DFT results

binary-encounter-Bethe (BEB) theory on Hartree-Fock orbitals with an ωB97M-V threshold run on gaseous Sn(acac), name: (acetylacetonato)tin (remark: not checked against measurements) finished: electron-impact TICS at 50 eV = 16.9 Å², electron-impact TICS at 70 eV = 17.8 Å², electron-impact TICS at 100 eV = 17.3 Å², electron-impact TICS at 200 eV = 13.7 Å², electron-impact TICS at 500 eV = 8.09 Å², electron-impact TICS at 1000 eV = 4.91 Å²
binary-encounter-Bethe (BEB) theory on Hartree-Fock orbitals with an ωB97M-V threshold run on gaseous CrMe2, name: dimethylchromium (remark: not checked against measurements; its ionization threshold is unsure; Hartree-Fock's electronic state may differ from DFT's) finished: electron-impact TICS at 50 eV = 9.77 Å², electron-impact TICS at 70 eV = 10.2 Å², electron-impact TICS at 100 eV = 9.99 Å², electron-impact TICS at 200 eV = 8.07 Å², electron-impact TICS at 500 eV = 4.85 Å², electron-impact TICS at 1000 eV = 2.97 Å²
binary-encounter-Bethe (BEB) theory on Hartree-Fock orbitals with an ωB97M-V threshold run on gaseous Sn(tBu), name: (tert-butyl)tin (remark: not checked against measurements) finished: electron-impact TICS at 50 eV = 15.4 Å², electron-impact TICS at 70 eV = 15.7 Å², electron-impact TICS at 100 eV = 14.7 Å², electron-impact TICS at 200 eV = 11.2 Å², electron-impact TICS at 500 eV = 6.34 Å², electron-impact TICS at 1000 eV = 3.79 Å²
binary-encounter-Bethe (BEB) theory on Hartree-Fock orbitals with an ωB97M-V threshold run on gaseous Mo(NtBu)Me2, name: (tert-butylimido)dimethylmolybdenum (remark: not checked against measurements; Hartree-Fock's electronic state may differ from DFT's) finished: electron-impact TICS at 50 eV = 21.8 Å², electron-impact TICS at 70 eV = 23.2 Å², electron-impact TICS at 100 eV = 22.6 Å², electron-impact TICS at 200 eV = 18.0 Å², electron-impact TICS at 500 eV = 10.6 Å², electron-impact TICS at 1000 eV = 6.40 Å²
binary-encounter-Bethe (BEB) theory on Hartree-Fock orbitals with an ωB97M-V threshold run on gaseous Mo(CO)3(CNMe), name: tricarbonyl(methyl isocyanide)molybdenum (remark: not checked against measurements; Hartree-Fock's electronic state may differ from DFT's) finished: electron-impact TICS at 50 eV = 18.5 Å², electron-impact TICS at 70 eV = 20.0 Å², electron-impact TICS at 100 eV = 19.9 Å², electron-impact TICS at 200 eV = 16.4 Å², electron-impact TICS at 500 eV = 9.97 Å², electron-impact TICS at 1000 eV = 6.13 Å²
binary-encounter-Bethe (BEB) theory on Hartree-Fock orbitals with an ωB97M-V threshold run on gaseous In(vinyl), name: vinylindium (remark: not checked against measurements) finished: electron-impact TICS at 50 eV = 9.40 Å², electron-impact TICS at 70 eV = 9.68 Å², electron-impact TICS at 100 eV = 9.26 Å², electron-impact TICS at 200 eV = 7.34 Å², electron-impact TICS at 500 eV = 4.39 Å², electron-impact TICS at 1000 eV = 2.70 Å²
binary-encounter-Bethe (BEB) theory on Hartree-Fock orbitals with an ωB97M-V threshold run on gaseous Bi(SiH3), name: (silyl)bismuth (remark: not checked against measurements) finished: electron-impact TICS at 50 eV = 10.5 Å², electron-impact TICS at 70 eV = 10.1 Å², electron-impact TICS at 100 eV = 9.00 Å², electron-impact TICS at 200 eV = 6.34 Å², electron-impact TICS at 500 eV = 3.40 Å², electron-impact TICS at 1000 eV = 1.98 Å²
binary-encounter-Bethe (BEB) theory on Hartree-Fock orbitals with an ωB97M-V threshold run on gaseous ZrCl2(NEt2), name: dichloro(diethylamido)zirconium (remark: not checked against measurements; Hartree-Fock's electronic state may differ from DFT's) finished: electron-impact TICS at 50 eV = 21.5 Å², electron-impact TICS at 70 eV = 22.8 Å², electron-impact TICS at 100 eV = 22.1 Å², electron-impact TICS at 200 eV = 17.5 Å², electron-impact TICS at 500 eV = 10.2 Å², electron-impact TICS at 1000 eV = 6.17 Å²
binary-encounter-Bethe (BEB) theory on Hartree-Fock orbitals with an ωB97M-V threshold run on gaseous Ge(vinyl), name: vinylgermanium (remark: not checked against measurements) finished: electron-impact TICS at 50 eV = 9.10 Å², electron-impact TICS at 70 eV = 9.09 Å², electron-impact TICS at 100 eV = 8.43 Å², electron-impact TICS at 200 eV = 6.28 Å², electron-impact TICS at 500 eV = 3.52 Å², electron-impact TICS at 1000 eV = 2.09 Å²
binary-encounter-Bethe (BEB) theory on Hartree-Fock orbitals with an ωB97M-V threshold run on gaseous Ru(CO)3(py), name: tricarbonyl(pyridine)ruthenium (remark: not checked against measurements; Hartree-Fock's electronic state may differ from DFT's) finished: electron-impact TICS at 50 eV = 22.8 Å², electron-impact TICS at 70 eV = 24.8 Å², electron-impact TICS at 100 eV = 24.8 Å², electron-impact TICS at 200 eV = 20.6 Å², electron-impact TICS at 500 eV = 12.6 Å², electron-impact TICS at 1000 eV = 7.74 Å²
binary-encounter-Bethe (BEB) theory on Hartree-Fock orbitals with an ωB97M-V threshold run on gaseous Ru(CO)3(NMe3), name: tricarbonyl(trimethylamine)ruthenium (remark: not checked against measurements; Hartree-Fock's electronic state may differ from DFT's) finished: electron-impact TICS at 50 eV = 21.1 Å², electron-impact TICS at 70 eV = 23.1 Å², electron-impact TICS at 100 eV = 23.2 Å², electron-impact TICS at 200 eV = 19.3 Å², electron-impact TICS at 500 eV = 11.8 Å², electron-impact TICS at 1000 eV = 7.26 Å²
binary-encounter-Bethe (BEB) theory on Hartree-Fock orbitals with an ωB97M-V threshold run on gaseous Sn(NH2)3, name: triamidotin (remark: not checked against measurements) finished: electron-impact TICS at 50 eV = 11.0 Å², electron-impact TICS at 70 eV = 11.6 Å², electron-impact TICS at 100 eV = 11.2 Å², electron-impact TICS at 200 eV = 8.84 Å², electron-impact TICS at 500 eV = 5.15 Å², electron-impact TICS at 1000 eV = 3.11 Å²
binary-encounter-Bethe (BEB) theory on Hartree-Fock orbitals with an ωB97M-V threshold run on gaseous VF, name: vanadium monofluoride (remark: not checked against measurements; Hartree-Fock's electronic state may differ from DFT's) finished: electron-impact TICS at 50 eV = 4.55 Å², electron-impact TICS at 70 eV = 4.80 Å², electron-impact TICS at 100 eV = 4.79 Å², electron-impact TICS at 200 eV = 4.10 Å², electron-impact TICS at 500 eV = 2.62 Å², electron-impact TICS at 1000 eV = 1.66 Å²
binary-encounter-Bethe (BEB) theory on Hartree-Fock orbitals with an ωB97M-V threshold run on gaseous Ta(OMe)2, name: dimethoxotantalum (remark: not checked against measurements; Hartree-Fock's electronic state may differ from DFT's; a ground state's spin is unsure) finished: electron-impact TICS at 50 eV = 13.1 Å², electron-impact TICS at 70 eV = 13.8 Å², electron-impact TICS at 100 eV = 13.5 Å², electron-impact TICS at 200 eV = 10.8 Å², electron-impact TICS at 500 eV = 6.47 Å², electron-impact TICS at 1000 eV = 3.95 Å²
binary-encounter-Bethe (BEB) theory on Hartree-Fock orbitals with an ωB97M-V threshold run on gaseous Ni(CO)2(PMe3), name: dicarbonyl(trimethylphosphine)nickel (remark: not checked against measurements; its ionization threshold is unsure; Hartree-Fock's electronic state may differ from DFT's) finished: electron-impact TICS at 50 eV = 17.2 Å², electron-impact TICS at 70 eV = 19.1 Å², electron-impact TICS at 100 eV = 19.4 Å², electron-impact TICS at 200 eV = 16.7 Å², electron-impact TICS at 500 eV = 10.5 Å², electron-impact TICS at 1000 eV = 6.61 Å²
binary-encounter-Bethe (BEB) theory on Hartree-Fock orbitals with an ωB97M-V threshold run on gaseous Zr(OiPr), name: isopropoxozirconium (remark: not checked against measurements; Hartree-Fock's electronic state may differ from DFT's) finished: electron-impact TICS at 50 eV = 14.6 Å², electron-impact TICS at 70 eV = 15.0 Å², electron-impact TICS at 100 eV = 14.4 Å², electron-impact TICS at 200 eV = 11.2 Å², electron-impact TICS at 500 eV = 6.55 Å², electron-impact TICS at 1000 eV = 3.97 Å²
binary-encounter-Bethe (BEB) theory on Hartree-Fock orbitals with an ωB97M-V threshold run on gaseous Si(SiMe3)Cl2, name: dichloro(trimethylsilyl)silicon (remark: not checked against measurements) finished: electron-impact TICS at 50 eV = 20.1 Å², electron-impact TICS at 70 eV = 21.0 Å², electron-impact TICS at 100 eV = 20.0 Å², electron-impact TICS at 200 eV = 15.4 Å², electron-impact TICS at 500 eV = 8.78 Å², electron-impact TICS at 1000 eV = 5.25 Å²
binary-encounter-Bethe (BEB) theory on Hartree-Fock orbitals with an ωB97M-V threshold run on gaseous GaMe(nBu), name: butyl(methyl)gallium (remark: not checked against measurements) finished: electron-impact TICS at 50 eV = 16.2 Å², electron-impact TICS at 70 eV = 17.1 Å², electron-impact TICS at 100 eV = 16.5 Å², electron-impact TICS at 200 eV = 13.1 Å², electron-impact TICS at 500 eV = 7.81 Å², electron-impact TICS at 1000 eV = 4.80 Å²
binary-encounter-Bethe (BEB) theory on Hartree-Fock orbitals with an ωB97M-V threshold run on gaseous Mo(PhEt)(CO)3, name: tricarbonyl(ethylbenzene)molybdenum (remark: not checked against measurements; Hartree-Fock's electronic state may differ from DFT's) finished: electron-impact TICS at 50 eV = 28.0 Å², electron-impact TICS at 70 eV = 30.2 Å², electron-impact TICS at 100 eV = 30.0 Å², electron-impact TICS at 200 eV = 24.4 Å², electron-impact TICS at 500 eV = 14.6 Å², electron-impact TICS at 1000 eV = 8.96 Å²
binary-encounter-Bethe (BEB) theory on Hartree-Fock orbitals with an ωB97M-V threshold run on gaseous Hf(NMe2)(OEt), name: (dimethylamido)(ethoxo)hafnium (remark: not checked against measurements; Hartree-Fock's electronic state may differ from DFT's) finished: electron-impact TICS at 50 eV = 18.9 Å², electron-impact TICS at 70 eV = 19.8 Å², electron-impact TICS at 100 eV = 19.1 Å², electron-impact TICS at 200 eV = 15.1 Å², electron-impact TICS at 500 eV = 8.87 Å², electron-impact TICS at 1000 eV = 5.38 Å²
binary-encounter-Bethe (BEB) theory on Hartree-Fock orbitals with an ωB97M-V threshold run on gaseous Mo(CO)4(OH2), name: aquatetracarbonylmolybdenum (remark: not checked against measurements; Hartree-Fock's electronic state may differ from DFT's) finished: electron-impact TICS at 50 eV = 16.6 Å², electron-impact TICS at 70 eV = 18.2 Å², electron-impact TICS at 100 eV = 18.4 Å², electron-impact TICS at 200 eV = 15.5 Å², electron-impact TICS at 500 eV = 9.56 Å², electron-impact TICS at 1000 eV = 5.92 Å²
binary-encounter-Bethe (BEB) theory on Hartree-Fock orbitals with an ωB97M-V threshold run on gaseous InMe(OSiMe3), name: methyl(trimethylsiloxo)indium (remark: not checked against measurements) finished: electron-impact TICS at 50 eV = 19.0 Å², electron-impact TICS at 70 eV = 20.2 Å², electron-impact TICS at 100 eV = 19.7 Å², electron-impact TICS at 200 eV = 15.8 Å², electron-impact TICS at 500 eV = 9.41 Å², electron-impact TICS at 1000 eV = 5.75 Å²
binary-encounter-Bethe (BEB) theory on Hartree-Fock orbitals with an ωB97M-V threshold run on gaseous Ga(OiPr)2, name: diisopropoxogallium (remark: not checked against measurements) finished: electron-impact TICS at 50 eV = 19.3 Å², electron-impact TICS at 70 eV = 21.0 Å², electron-impact TICS at 100 eV = 20.9 Å², electron-impact TICS at 200 eV = 17.2 Å², electron-impact TICS at 500 eV = 10.4 Å², electron-impact TICS at 1000 eV = 6.46 Å²
binary-encounter-Bethe (BEB) theory on Hartree-Fock orbitals with an ωB97M-V threshold run on gaseous EtCp, name: ethylcyclopentadienyl radical (remark: not checked against measurements; its ionization threshold is unsure) finished: electron-impact TICS at 50 eV = 15.0 Å², electron-impact TICS at 70 eV = 15.9 Å², electron-impact TICS at 100 eV = 15.5 Å², electron-impact TICS at 200 eV = 12.3 Å², electron-impact TICS at 500 eV = 7.17 Å², electron-impact TICS at 1000 eV = 4.34 Å²